Computed values

Task: estimate the GGA-PBEsol result for antisite mixing between the sublattices of Zr3Al in No. 221 (long-range order parameter S = 0.74, with 1 fully ordered and 0 fully disordered).
Answer: Fermi-level DOS per atom 0.94 states/(eV atom) and total energy per atom referenced to the perfect lattice 0.071 eV/atom

Q: What does GGA-PBEsol give for randomly placed W atoms on Ta sites in Ta in Im-3m (6.0 per 100 lattice sites)?
A: The Fermi-level DOS per atom is 1.1 states/(eV atom).

Q: What does r²SCAN give for a freestanding 0.67 nm (101) film of Os2Al3 in No. 139 (11 atomic layers, symmetric Al termination, as-cut d_12 = 0.59 Å to the subsurface Al layer)?
A: The Fermi-level DOS per atom is 0.452 states/(eV atom).

Task: estimate the r²SCAN on PBEsol geometries result for B randomly substituted for N in zirconium nitride in No. 225 (N-site fraction 24%, overall site fraction 12.0/100).
Answer: Fermi-level DOS per atom 0.27 states/(eV atom)

Q: What does LDA on PBEsol geometries give for V randomly substituted for Ni in nickel monosilicide in No. 62 (24% Ni-site defects, equivalent to 12.0 in every 100 lattice sites, spins initialized ferromagnetically) (remark: a cell changed shape, which a film might not allow)?
A: The Fermi-level DOS per atom is 0.50 states/(eV atom).

Task: estimate the r²SCAN on PBEsol geometries result for F randomly substituted for Ru in ruthenium monosilicide in No. 221 (Ru-site fraction 12%, overall site fraction 6.1/100) (remark: many defects may have changed form on relaxing).
Answer: Fermi-level DOS per atom 0.22 states/(eV atom)

Q: What does GGA-PBEsol give for randomly placed Al atoms on Zr sites in Zr4Al3 in P6/mmm (6.2 per 100 lattice sites, or 11% of the Zr sites)?
A: The Fermi-level DOS per atom is 0.53 states/(eV atom).

Task: estimate the r²SCAN on PBEsol geometries result for In randomly substituted for Rh in rhodium in No. 225 (12.0 defects per 100 lattice sites).
Answer: Fermi-level DOS per atom 1.2 states/(eV atom)